DFT results

MgAg2GeO4 (I-4), Ga substituting for Mg, 1 in 4 by MACE-MPA-0 (machine-learned potential) → substitution energy 1.38 eV
Ga2 Se2 Te1 (I41md), Ga-site Al, 1 in 12 by PBEsol → substitution energy -0.50 eV
Zn2SiO4 (I-42d), Br substituting for O, 1 in 16 by HSE06 → substitution energy 5.65 eV
ordered HfSn0.5Ge0.5O4 (Cmm2), Sn-site Pb, 1 in 4 by HSE06 → substitution energy 2.97 eV
Zr2PS2 (R-3m), Cl substituting for S, 1 in 14 by rVV10 → substitution energy -0.43 eV
Au2 Pd1 Sn3 (R-3c), Pd-site Ni, 1 in 4 by r2SCAN+rVV10 → substitution energy 0.77 eV
ordered Mg0.5Cd0.25Zn0.25S (I-42m), Cd-site Bi, 1 in 4 by HSE06 (remark: doubtful: it includes the strain energy of another functional's geometry) → substitution energy 3.22 eV
Cd1 I4 Pb1 (C2/m), Cd-site In, 1 in 6 by r2SCAN+rVV10 → substitution energy 0.69 eV
Fe5Al8 (I-43m), Au substituting for Al (12-fold site), 1 in 16 by SevenNet-0 (machine-learned potential) → substitution energy 0.23 eV
K2 Mg3 P4 Si1 (C2), Mg-site Sb (site 1 of 3), 1 in 9 by HSE06 → substitution energy 3.91 eV
Mg12PtIn3 (P4/mmm), Sn substituting for In (site 2 of 2), 1 in 6 by SevenNet-l3i5 (machine-learned potential) → substitution energy -0.18 eV
Al1 Nb1 O6 Pb2 (Fm-3m), Pb-site Bi, 1 in 8 by AM05 (remark: doubtful: it includes the strain energy of another functional's geometry) → substitution energy 1.76 eV
In2 Mn1 S2 Se2 (Cm), Mn-site Fe, 1 in 4 by vdW-DF2 (remark: doubtful: it includes the strain energy of another functional's geometry) → substitution energy 0.75 eV
Ba1 Pt1 Zn1 (P63/mmc), Ba-site La, 1 in 8 by HSE06 → substitution energy -0.40 eV
AuCu I, Au-site Sb, 1 in 16 by BEEF-vdW (remark: doubtful: it includes the strain energy of another functional's geometry) → substitution energy 0.34 eV
Cd1 Cr2 S4 (I41/amd), Cd-site Al, 1 in 4 by r2SCAN → substitution energy -0.49 eV
Al6 C3 N2 (R-3m), Al-site Fe (next to 3 C), 1 in 24 by PBEsol (remark: doubtful) → substitution energy 2.05 eV
Cu1 Rh2 Zr1 (Fm-3m), Cu-site Li, 1 in 8 by SevenNet-0 (machine-learned potential) → substitution energy -0.41 eV
Sr6TiO8 (Fm-3m), K substituting for Sr, 1 in 12 by vdW-DF-cx (remark: doubtful: it includes the strain energy of another functional's geometry) → substitution energy 4.30 eV
ScNi6Si6 (P-31m), Co substituting for Ni, 1 in 18 by PBEsol → substitution energy -0.03 eV
In1 O1 Sr3 (Pm-3m), In-site Ga, 1 in 8 by r2SCAN → substitution energy 0.48 eV
hexagonal VB2, vanadium-site Ru, 1 in 8 by r2SCAN → substitution energy 3.07 eV
Ag5Bi2O6 (P-31m), Mn substituting for Ag (3-fold site), 1 in 15 by MS1 (remark: doubtful: it includes the strain energy of another functional's geometry) → substitution energy -3.09 eV
D03 Fe3Ga (Fm-3m), Ga-site Ag, 1 in 8 by PET-OMat-S (machine-learned potential) → substitution energy 2.01 eV